Computed values

When rhombohedral Cd2HfTiO6 (R3) is calculated with DFT (PBEsol), the conduction-band effective mass is 0.75 m₀. When monoclinic In2V2O7 (C2/m) is calculated with EV93 (remark: doubtful: the gap is so narrow that the bands may be inverted), the conduction-band effective mass is 0.81 m₀.